DFT results

Calculations on Fe on Rh's site at the antiphase boundary on (110) in RhAl (Pm-3m) (with a shift of 1/2[1-11], after sliding sideways from the ideal structure) with PBEsol on r2SCAN geometries (remark: not checked against measurements; the guest's magnetic state differs between sites; this method finds another magnetic state) yield an E_seg at the site nearest the fault plane, negative for binding of 0.564 eV.
Calculations on substitutional Os solute on the Zr site at the (0001) deformation fault (I2) in Zr (zirconium) (P63/mmc, #194) with PBEsol on r2SCAN geometries (remark: not checked against measurements; a lower structure may be missing; may be too low, as whole planes slid) yield an E_seg at the site nearest the fault plane, negative for binding of 0.033 eV and an E_seg at the most stable site near the fault, negative for binding of -0.283 eV.
With PBEsol on r2SCAN geometries, we obtain for the Ti monovacancy at an I₂-type intrinsic stacking fault on the (0001) plane of Ti (titanium) (P63/mmc, #194) (remark: not checked against measurements) an E_seg at the site nearest the fault plane, negative for binding of 0.022 eV and an E_seg at the most stable site near the fault, negative for binding of -0.047 eV.
With RPBE on rescaled rev-vdW-DF2 geometries, we obtain for the Ta_Co defect 1.9 Å beneath the Co/Si-terminated (110) surface of CoSi2 (structural relaxation displaces tantalum from the site) (remark: the same calculation in rev-vdW-DF2 missed its lab check on pure metals; metastable, as the impurity lies lower away from the site; reference state: metastable, as the impurity lies lower away from the site) a segregation energy ΔE_seg referenced to a like site 3.8 Å beneath the surface (negative values favour this site) of -0.49 eV.
With PBEsol on rescaled r2SCAN geometries (VASP), we obtain for substitutional Sc solute on the Cd site at the (0001) deformation fault (I2) in CdSe (cadmium selenide) (P63mc, #186) (q = +1) (remark: not checked against measurements; uncertain by about 0.01 eV from the potential step across the fault) a dopant segregation energy at the site closest to the fault plane, taken from the side of the polar fault with the lower dopant energy, negative values meaning segregation is favored of 0.060 eV and a minimum segregation energy over sites near the planar fault, for the side of the polar fault on which the defect has the lower energy, negative if bound to the fault of 0.026 eV.
Calculations on interstitial copper at a (0001) single Shockley-type stacking fault, (3,1) in Zhdanov notation, in SiC (silicon carbide) (P63mc, #186) (4H polytype, Zhdanov stacking sequence running towards the silicon face, in the +1 charge state) with PBEsol on rescaled r2SCAN geometries (VASP) (remark: not checked against measurements; uncertain by about 0.005 eV from the potential step across the fault) yield an E_seg to the most favorable site near the polar fault's center, referenced to the side where the guest is lower in energy (negative = binding) of 0.010 eV.
Calculations on N on an interstitial site at the deformation-type I2 stacking fault on (0001) in Os (osmium) (P63/mmc, #194) with r2SCAN (remark: not checked against measurements) yield a minimum segregation energy over the fault sites (E_seg < 0 when bound) of -1.418 eV.